Simulation summary

4H-SiC(11-20) that is otherwise covered with H, reaction H(g) + Cl* → HCl(g) (abstraction by a radical) at a surface Si atom, with an H-terminated C neighbour, 1.07 nm² supercell; r2SCAN+rVV10; zero-point correction to the activation barrier (from the adsorbed state) 0.03 eV; zero-point correction to the transition-state energy (relative to the separated reactants) 0.05 eV; zero-point correction to the adsorption energy before reaction 0.02 eV; zero-point correction to the reaction energy (from the separated reactants to the separated products) 0.13 eV
a-InGaZnO4, O atom (bonded to 1 Ga and 2 Zn; to 1 In, 1 Ga and 1 Zn without the defect; 3.83 Å from the defect) at an O vacancy holding one H (charge -1; as H on metal; the missing O was bonded to 1 In and 2 Ga; nearest metals Ga at 1.5 Å, Zn at 1.6 Å, Zn at 2.3 Å, Ga at 2.5 Å and Ga at 3.0 Å); r2SCAN (remark: not checked against measurements; a learned potential made the glass; metals trap two of the electrons, and in HSE06 such forms are almost never as stable as charge +1; without the cell's charged background, about 0.2 eV higher per unit of positive charge; with the core hole its sign may differ); initial-state O 1s binding-energy shift (relative to its element's mean in the defect-free film) -0.53 eV; initial-state O 1s binding-energy shift (relative to the same atom without the defect) 0.20 eV
densified form of amorphous SiO2, one He atom, in the ring of 8 Si and 8 O forming one cell's limiting constriction, whose centre lies 1.91 Å from the nearest atom of the undistorted network, shortest contact 2.16 Å for He···O; transition-state theory on r2SCAN+rVV10 (remark: not checked against measurements; the glass is a bond-switching model; uncertain by an order of magnitude or more; a real film may be far more permeable); log10 of the permeability in mol/(m s Pa) (that cell's, dilute gas, 25 °C) -22.4; log10 of the permeability in mol/(m s Pa) (that cell's, dilute gas, 200 °C) -19.0; log10 of the permeability in mol/(m s Pa) (that cell's, dilute gas, 400 °C) -17.3; log10 of the permeability in mol/(m s Pa) (that cell's, dilute gas, 900 °C) -15.5
bare germanium (001) wafer surface, 2×1 reconstructed, reaction P (adatom) + Ge (top layer) → P (top layer) + Ge (adatom) (incorporation of an adatom), 2.56 nm² slab cell; rev-vdW-DF2//r2SCAN+rVV10 (remark: not checked against measurements); incorporation energy (negative if favourable) -0.33 eV